When Na2K2H3Cl (space group I4/mmm) is calculated with DFT-PBE (remark: doubtful: it includes the strain energy of another functional's geometry), the energy of mixing from NaKCl2 and NaKH2 in the P4/mmm structure is 40.98 meV/atom.